Sn3GeSi2N8 [Imm2], neutral N vacancy (next to 1 Ge, 1 Si and 2 Sn), 28-atom cell by PBEsol -> average nearest-neighbor outward relaxation at the defect site -0.002 angstrom, largest host-atom relaxation distance 0.258 angstrom
InB5Al2N8 [I-4m2], neutral Al-on-B antisite defect (4-fold site), 32-atom cell by r2SCAN -> average nearest-neighbor outward relaxation at the defect site 0.184 angstrom, largest host-atom relaxation distance 0.189 angstrom
Cd5ZnS3Se3 [P3m1], neutral Se vacancy (site 2 of 3), 48-atom cell by r2SCAN -> average nearest-neighbor outward relaxation at the defect site -0.463 angstrom, largest host-atom relaxation distance 0.781 angstrom
Li2IrReO6 [R3], neutral Ir-on-Li antisite (site 1 of 2), 40-atom cell by PBEsol -> average nearest-neighbor outward relaxation at the defect site -0.044 angstrom, largest host-atom relaxation distance 0.134 angstrom
Be4TeO7 [F-43m], neutral O vacancy (4-fold site), 48-atom cell by PBEsol -> average nearest-neighbor outward relaxation at the defect site -0.041 angstrom, largest host-atom relaxation distance 0.041 angstrom
BiRuO3 [R3c], neutral Ru vacancy, 30-atom cell by PBEsol -> average nearest-neighbor outward relaxation at the defect site 0.099 angstrom, largest host-atom relaxation distance 0.814 angstrom
AlF3 [Cmcm], neutral F vacancy (site 4 of 4), 24-atom cell by PBE -> average nearest-neighbor outward relaxation at the defect site -0.024 angstrom, largest host-atom relaxation distance 0.083 angstrom
SiGe [P3m1], neutral Ge vacancy (next to 1 Ge and 3 Si), 32-atom cell by PBEsol -> average nearest-neighbor outward relaxation at the defect site -0.191 angstrom, largest host-atom relaxation distance 0.571 angstrom
Pt10HgPbSi2 [Pmmm], neutral Pb-on-Pt antisite defect (site 3 of 4), 28-atom cell by PBEsol -> average nearest-neighbor outward relaxation at the defect site 0.079 angstrom, largest host-atom relaxation distance 0.226 angstrom
Sc3InN4 [Cmmm], neutral N vacancy (next to 1 In and 5 Sc), 32-atom cell by PBEsol -> average nearest-neighbor outward relaxation at the defect site 0.045 angstrom, largest host-atom relaxation distance 0.224 angstrom
In2GaAlO6 [Cm], neutral Al-on-In antisite (4-fold site), 30-atom cell by PBE -> average nearest-neighbor outward relaxation at the defect site -0.249 angstrom, largest host-atom relaxation distance 0.369 angstrom
Li4Mg2SiSn [Cmm2], neutral Li vacancy (site 1 of 5), 32-atom cell by PBEsol -> average nearest-neighbor outward relaxation at the defect site -0.332 angstrom, largest host-atom relaxation distance 0.842 angstrom
PdNiSi4 [R-3m], neutral Pd vacancy, 24-atom cell by PBEsol -> average nearest-neighbor outward relaxation at the defect site -0.142 angstrom, largest host-atom relaxation distance 0.267 angstrom
TiMoS3Se [P3m1], neutral Se-on-S antisite defect (site 1 of 6), 36-atom cell by rev-vdW-DF2 -> average nearest-neighbor outward relaxation at the defect site 0.053 angstrom, largest host-atom relaxation distance 0.061 angstrom
Ga3Al2As2Sb3 [Cm], neutral As vacancy, 30-atom cell by PBEsol -> average nearest-neighbor outward relaxation at the defect site -0.263 angstrom, largest host-atom relaxation distance 0.928 angstrom
Na2CdSn [P63/mmc], neutral Cd-on-Na antisite defect, 32-atom cell by PBEsol -> average nearest-neighbor outward relaxation at the defect site -0.064 angstrom, largest host-atom relaxation distance 0.215 angstrom
TiPtPd2Si4 [Pm], neutral Si-on-Pt antisite defect, 32-atom cell by LDA -> average nearest-neighbor outward relaxation at the defect site -0.006 angstrom, largest host-atom relaxation distance 0.359 angstrom
KLiAgI3 [Pmm2], neutral Li vacancy, 24-atom cell by PBEsol -> average nearest-neighbor outward relaxation at the defect site -0.016 angstrom, largest host-atom relaxation distance 0.312 angstrom
B2 AuZn, neutral Au vacancy, 32-atom cell by PBE -> average nearest-neighbor outward relaxation at the defect site -0.085 angstrom, largest host-atom relaxation distance 0.085 angstrom
Ag2InGaSe4 [C2], neutral Se-on-In antisite defect, under +2.4% of biaxial strain in the (110) plane, 32-atom cell by PBEsol -> average nearest-neighbor outward relaxation at the defect site 0.086 angstrom, largest host-atom relaxation distance 0.352 angstrom
In3GaAl2P6 [P3m1], neutral P vacancy (site 3 of 6), 36-atom cell by PBEsol -> average nearest-neighbor outward relaxation at the defect site -0.321 angstrom, largest host-atom relaxation distance 0.348 angstrom
In6N5P [P3m1], neutral N vacancy (site 3 of 5), 36-atom cell by PBEsol -> average nearest-neighbor outward relaxation at the defect site -0.129 angstrom, largest host-atom relaxation distance 0.686 angstrom
Zr3Ge3N8 [R3], neutral N vacancy (next to 3 Ge), 28-atom cell by PBE -> average nearest-neighbor outward relaxation at the defect site 0.067 angstrom, largest host-atom relaxation distance 0.122 angstrom
ScInN2 [R-3m], neutral N vacancy (next to 6 Sc), 32-atom cell by PBE -> average nearest-neighbor outward relaxation at the defect site 0.072 angstrom, largest host-atom relaxation distance 0.072 angstrom